Computed values

Q: What does GGA-PBEsol give for a (112̄0) slab of ordered In₀.₅Ga₀.₅P [#156] (8.0 Å film)?
A: The average distance from each atom to its closest neighbor is 2.377 Å, the z_max − z_min of the slab's atomic positions is 6.671 Å and the min. internuclear distance is 2.303 Å.

Task: estimate the GGA-PBEsol result for the (010) surface of Ga2Al3P3As2 [Cm] (5.9 Å film).
Answer: average distance from each atom to its closest neighbor 2.362 Å, z_max − z_min of the slab's atomic positions 4.499 Å and min. internuclear distance 2.322 Å

Task: estimate the GGA-PBE result for the (010) surface of Ga3InN4 [Cm] (6.6 Å film).
Answer: average distance from each atom to its closest neighbor 1.927 Å, z_max − z_min of the slab's atomic positions 5.222 Å and min. internuclear distance 1.857 Å

Task: estimate the GGA-PBE result for a (112̄0) slab of InGaAlSb₃ [#156] (6.7 Å film).
Answer: average distance from each atom to its closest neighbor 2.719 Å, z_max − z_min of the slab's atomic positions 5.287 Å and min. internuclear distance 2.673 Å

Q: What does GGA-PBEsol give for a (112̄0) slab of Cd₂AsCl [#156] (8.9 Å film)?
A: The average distance from each atom to its closest neighbor is 2.554 Å, the z_max − z_min of the slab's atomic positions is 7.784 Å and the min. internuclear distance is 2.505 Å.

Q: What does LDA give for a (112̄0) slab of Al₃BAs₄ [#160] (3.8 Å film)?
A: The average distance from each atom to its closest neighbor is 2.229 Å, the z_max − z_min of the slab's atomic positions is 2.631 Å and the min. internuclear distance is 1.961 Å.

Q: What does GGA-PBE give for a (101)-oriented film of NiFe (about 10 Å thick ({111} on the underlying cubic axes), with Ru for the outermost Fe)?
A: The average distance from each atom to its closest neighbor is 2.509 Å, the thickness between the outermost atoms is 8.339 Å and the separation between a replacement atom and the closest atom in the rest of the thin film is 2.515 Å.

Task: estimate the PBE+D3(BJ) result for a sheet of VSnS2Se2 [Pm] (1 layer).
Answer: average distance from each atom to its closest neighbor 2.453 Å, thickness between the outermost atoms 2.991 Å, lattice parameter along the a axis 3.462 Å and b-axis length 6.469 Å